Crystal & Space group & Case & Functional & Calculated Kane energy parameter of the lowest vertical band-to-band transition [eV] \\
\hline
PbLu3V4O16 & I-4 & gap: HSE06, wavelength: 589, thickness: 500 & r2SCAN & 0.01 \\
Ca3Be4Zn2As6 & P-3m1, No. 164 & gap: HSE06, wavelength: 589, thickness: 500 & r²SCAN+rVV10 & 0.00 \\
Be2PoTe & P3m1, No. 156 & gap: HSE06, wavelength: 589, thickness: 500 & r²SCAN+rVV10 & 3.40 \\
CsCdPO4 (cesium cadmium phosphate) & P63, No. 173 & gap: HSE06, wavelength: 589, thickness: 500 & r²SCAN+rVV10 & 0.00 \\
CaZn2As2 & P-3m1 & gap: HSE06, wavelength: 589, thickness: 500 & r²SCAN+rVV10 & 0.00 \\
Li4Re4O7SF16 & Pm, No. 6 & gap: HSE06, wavelength: 589, thickness: 500 & r2SCAN & 0.00 \\
CrVO4-type indium phosphate & - & gap: HSE06, wavelength: 589, thickness: 500 & r2SCAN & 0.13 \\